Simulation summary

Crystal; Symmetry; System; Theory; Result
(010) MoNTa surface; Cm, No. 8; 7.3 Å thick; optB88-vdW; D(E) averaged from about 0.2 eV below to about 0.2 eV above EF 0.623 states/eV per atom
(11-20) BiLaTeY surface; R3m, No. 160; 6.7 Å thick; PBEsol; D(E) averaged from about 0.2 eV below to about 0.2 eV above EF 0.539 states/eV per atom
(100) ScSnZn surface; Pnma, No. 62; 13.3 Å thick; HSEsol; D(E) averaged from about 0.2 eV below to about 0.2 eV above EF 0.410 states/eV per atom
Sc3HfCu2; P4mm; -; MGGAC; "D(E) averaged from about 0.2 eV below to about 0.2 eV above EF 1.018 states/eV per atom; spin polarization near the Fermi level 21.75 %; maximum local spin moment 0.347 μ_B"